rev-vdW-DF2//r2SCAN+rVV10 run on otherwise H-covered diamond(110), reaction H(g) + NH2* → NH* + H2(g) (abstraction by a radical) at a surface C atom, a neighbouring C bears H, 1.07 nm² cell (remark: r2SCAN+rVV10 missed its lab check on barriers) finished: barrier height referenced to the adsorbed state = 0.05 eV, saddle-point energy relative to the separated reactants = -0.21 eV, barrier for the back reaction of the adsorbed products = 0.46 eV, maximum uphill energy along the full pathway through desorption, from any state to any later one = 0.07 eV
rev-vdW-DF2//r2SCAN+rVV10 run on otherwise clean InN(10-10) surface, reaction Al(CH3)2* + H* → AlCH3* + CH4(g) (elimination from an adsorbed fragment; the group's CH3 leaves with the other site's H) at two bonded surface atoms (In-H and N-Al(CH3)2), periodic surface cell, 1.61 nm² (remark: not checked against measurements; the surface rearranged as it relaxed) finished: activation energy from the start of the reaction path = 1.29 eV, barrier for the back reaction of the adsorbed products = 1.56 eV
HSE06-D3(BJ)//r2SCAN+rVV10 run on six-coordinated surface site of GaF3(01-12), ligand transfer F* + TiCl4 → Cl* + TiFCl3, which hands Cl to a top Ga atom (originally bonded to 6 F), 2.01 nm^2 surface supercell (remark: r2SCAN+rVV10 missed its lab check on barriers; a higher saddle may lie on the way; the saddle covers only part of the step; the saddle may be that of another motion) finished: E(TS) − E(adsorbed state) = 0.82 eV, transition-state energy vs. reactants at infinite separation = -0.63 eV, E_TS − E_products(ads) = 0.19 eV
rev-vdW-DF2//r2SCAN+rVV10 run on (100) surface of HfF4, ligand transfer F* + AlCl(CH3)2 → Cl* + AlF(CH3)2, which hands Cl to a top Hf atom (originally bonded to 6 F; already with 1 Cl in place of as many F), 1.52 nm^2 surface supercell (remark: r2SCAN+rVV10 missed its lab check on barriers; a higher saddle may lie on the way; a lower path may exist; the saddle may be that of another motion) finished: E(TS) − E(adsorbed state) = 0.72 eV, transition-state energy vs. reactants at infinite separation = -0.78 eV, E_TS − E_products(ads) = 0.26 eV, effective activation energy E_a,eff (largest uphill climb from any state to a later one, desorption included) = 1.87 eV